Calculated properties

Task: estimate the r2SCAN+SOC result for AlGa₃La (space group I4mm).
Answer: density of states within about 0.4 eV of the Fermi level 0.361 states/eV per atom

Q: What does GGA-PBEsol give for CdHg₂S₃ (space group Cm)?
A: The lattice constant a is 7.172 Å, the lattice constant b is 12.43 Å and the lattice constant c is 4.148 Å.

Task: estimate the HSE06 result for a neutral Ga vacancy (next to 1 As and 3 P) in In6Ga2P3As5 (space group P1) (32-atom cell, from the pure elements) (remark: doubtful: it includes the strain energy of another functional's geometry).
Answer: formation energy 4.91 eV

Task: estimate the HSE12 result for the (101) face of PtTa₅W₄ (space group P4/mmm) (12.7 Å film).
Answer: density of states within about 0.2 eV of the Fermi level 0.462 states/eV per atom

Task: estimate the GGA-PBEsol result for Al_{Zn} in ordered Cd₀.₅Zn₀.₅Te (space group R3m) (under -3% of biaxial strain in the (0001) plane ({111} on the underlying cubic axes), 1 in 7).
Answer: lattice constant a 4.289 Å, lattice constant c 22.68 Å, mean distance from the doped site to its 4 nearest neighbours 2.650 Å and change in volume per atom 1.236 %

Task: estimate the GGA-PBEsol result for the (100) face of NPtScTi₂ (space group I4/mcm) (8.5 Å film).
Answer: surface energy 2.19 J/m2

Q: What does r2SCAN+SOC give for Ga_{In} (12-fold site) in BaIn₆Pt₄ (space group P6̄m2) (1 in 18)?
A: The density of states within about 0.4 eV of the Fermi level is 0.346 states/eV per atom.

Q: What does HSE06 give for BaF₆Mo (space group R3̄m)?
A: The largest spin moment on one atom is 1.735 μB.

Q: What does r2SCAN+D3(BJ) give for neutral V_{C} (4-fold site) in C₂SiZr (space group P3m1) (36-atom cell)?
A: The largest spin moment on one atom is 0.000 μB.

Q: What does r2SCAN+SOC give for ScAsTe (space group P4/nmm) (remark: doubtful: it includes the strain energy of another functional's geometry)?
A: The formation energy is -1.10 eV/atom.

Q: What does GGA-PBEsol give for Al_{Mn} in a sheet of CaCl₄Mn (1 in 6)?
A: The ionization energy is 3.95 eV.

Q: What does GGA-PBEsol give for Pt3Ge (space group I4/mcm)?
A: The density of states within about 0.4 eV of the Fermi level is 0.366 states/eV per atom.